Calculated properties

formula, case, theory, remark, oxygen 1s ionisation energy referred to the adsorbate-free surface's vacuum level after calibration against a single measured line [eV], EB(O 1s) − EB(substrate O 1s) [eV]
α-cristobalite SiO2(101) with 4.9 single silanols per nm², "surface O atom (bonded to Si; accepting 2 H bonds from O; 0.4 Å below the adsorbate-free surface's top heavy atom) beside reacted 1,3-dimethylimidazol-2-ylidene (turned into C5H9N2 (with H from the slab, with no bond to the surface)), coverage 0.61 per nm²", PBEsol ΔSCF on r2SCAN+rVV10 geometries, "its lab check passed, but had no case like this; other products may be lower", 535.43, -2.51
"hydroxylated monoclinic HfO2(-111), with 2.3 terminal OH and 2.3 bridging OH per nm²", "O atom (in CH3O3S; bonded to S, and to Hf of the surface; one of 2 alike) of the adsorbed product of the step OH* + MeSO3H → O3SMe* + H2O, coverage 0.76 per nm²", HSE06 ΔSCF on r2SCAN+rVV10 geometries, "its lab check passed, but had no case like this; the product may have lower forms", 537.47, 2.27